crystal & space group & theory & theoretical direct band gap [eV] \\
\hline
Ra2LaSbO6 & R-3 & DFT (PBEsol) & 3.875 \\